[r²SCAN] Li3GeAs3Te7 (R3): formation energy = -0.36 eV per atom
[r2SCAN+rVV10] Sc3Sb2Te (Immm): formation energy = -1.23 eV per atom
[r²SCAN] ThZr5Ge2O16 (P-42m): formation energy = -3.30 eV per atom
[r²SCAN] Na2CS3 (C2/c): formation energy = -0.52 eV per atom
[r²SCAN] ScGe2 (Cmcm): formation energy = -0.58 eV per atom
[r²SCAN] ZrN2 (I4/mcm): formation energy = -0.95 eV per atom
[r²SCAN] SrV3O9 (C2221): formation energy = -2.49 eV per atom
[r2SCAN+rVV10] Si2P2S (Cmc21): formation energy = -0.32 eV per atom